DFT results

PBEsol run on LiRhAl2 (Fm-3m), neutral Rh vacancy, 32-atom cell finished: density of states within about 0.4 eV of the Fermi level = 0.358 states/eV per atom